Computed values

| compound | symmetry | system | theory | remark | result |
|---|---|---|---|---|---|
| AlAs$_{2}$In$_{3}$Sb$_{2}$ | #35 | uniaxial strain ∥ [010]: -1% | PBEsol | - | average volume per atom 30 Å^3/atom |
| HfZr2Se3Te3 | P31m | - | PET-OMAD-S (machine-learned potential) | doubtful: it includes the strain energy of another functional's geometry | mixing enthalpy with respect to P3m1 ZrSeTe and P3m1 HfSeTe 0.338 meV per atom |
| RuCoAl | Cmcm | -1.6% biaxial strain in the (001) plane | HSE12 | - | average volume per atom 13 Å^3/atom |
| AuCl$_{4}$Li$_{3}$ | #160 | - | r2SCAN+SOC | - | E$_{f}$ -1.5 eV atom⁻¹ |